Simulation summary

CO-for-S substitution in a free-standing octahedral (1T) HfS2 monolayer by rev-vdW-DF2 (remark: the same atoms are lower as another defect; not checked against measurements) → formation energy when neutral (from graphite, O2 gas and α-S) 1.25 eV
intralayer interstitial H_i in unsupported monolayer GaSe by HSE06 (remark: not checked against measurements) → zero-charge defect formation energy, H2 gas reservoir 1.67 eV
Pt on S's site in free-standing monolayer 1T-SnS2 by r2SCAN+rVV10 (remark: not checked against measurements) → formation energy in charge state 0, referenced to the fcc Pt and α-S elemental phases 1.93 eV
F on S's site in free-standing monolayer PdS2 (pentagonal) by HSE06 (remark: a hybrid suits the metal reservoir poorly; a lower bound, as the guest's own compounds aren't counted; not checked against measurements) → neutral-state formation energy, S-rich, relative to F2 gas for F -0.36 eV, neutral-state formation energy, Pd-rich, relative to F2 gas for F -1.00 eV
iron atom replacing tellurium in a free-standing 2H-MoTe2 monolayer by r2SCAN+rVV10 (remark: a lower bound, as the guest's own compounds aren't counted; not checked against measurements) → E_form of the neutral defect, Mo-rich, Fe reference: bcc bulk 2.85 eV, E_form of the neutral defect, Te-rich, Fe reference: bcc bulk 3.18 eV
Nb substituting for W next to P substituting for Se in free-standing single-layer 2H-WSe2 by rev-vdW-DF2 (remark: depends on the cell's size; a lower bound, as the guest's own compounds aren't counted; not checked against measurements) → formation energy when neutral (W-rich, with Nb from bcc Nb and P from black P) -0.09 eV, formation energy when neutral (Se-rich, with Nb from bcc Nb and P from black P) -0.83 eV
Hf substituting for Mo next to O substituting for S in free-standing single-layer 2H-MoS2 by r2SCAN+rVV10 (remark: a lower bound, as the guest's own compounds aren't counted; not checked against measurements) → E_f(q = 0) (Mo-rich, Hf from hcp Hf, O from O2 gas) -3.67 eV, E_f(q = 0) (S-rich, Hf from hcp Hf, O from O2 gas) -5.06 eV
Si_Sn in free-standing puckered monolayer SnS by r2SCAN+rVV10 (remark: the same atoms are lower as another defect; a lower bound, as the guest's own compounds aren't counted; not checked against measurements) → defect formation energy in the neutral charge state, Sn-rich limit, bulk diamond-cubic Si as the Si reservoir 0.88 eV, defect formation energy in the neutral charge state, S-rich limit, bulk diamond-cubic Si as the Si reservoir 0.11 eV
free-standing 2H-MoSe2 ML with Hf at one Mo site and an H atom adsorbed beside it by r2SCAN+rVV10 (remark: the same atoms are lower as another defect; a lower bound, as the guest's own compounds aren't counted; not checked against measurements) → E_f(q = 0) (Mo-rich, Hf from hcp Hf, H from H2 gas) -0.16 eV, E_f(q = 0) (Se-rich, Hf from hcp Hf, H from H2 gas) -2.20 eV
isolated Sb adatom on an unsupported 1T-ZrS2 monolayer by r2SCAN+rVV10 (remark: not checked against measurements) → formation energy for q = 0 with μ_Sb = E(bulk Sb) 1.95 eV
adatom of N on free-standing monolayer ZrNCl (β) by rev-vdW-DF2 (remark: the same atoms are lower as another defect; not checked against measurements) → zero-charge defect formation energy, N2 gas reservoir 4.83 eV
isolated N adatom on an unsupported 1T-HfSe2 monolayer by r2SCAN+rVV10 (remark: the same atoms are lower as another defect; not checked against measurements) → zero-charge defect formation energy, N2 gas reservoir 3.13 eV
Se_S in free-standing puckered monolayer GeS by r2SCAN+rVV10 (remark: not checked against measurements) → E_f (q = 0) vs. solid Se and α-S 0.18 eV
Rh_Pt–V_Se complex in free-standing monolayer 1T-PtSe2 by HSE06 (remark: depends on the cell's size; a hybrid suits the metal reservoir poorly; a lower bound, as the guest's own compounds aren't counted; not checked against measurements) → ΔEf, neutral charge state, Pt-rich, Rh supplied by fcc Rh 1.12 eV, ΔEf, neutral charge state, Se-rich, Rh supplied by fcc Rh 0.35 eV
Cl on N's site beside a vacancy of N in free-standing monolayer h-BN by rev-vdW-DF2 (remark: not checked against measurements) → formation energy when neutral (from Cl2 gas and N2 gas) 10.15 eV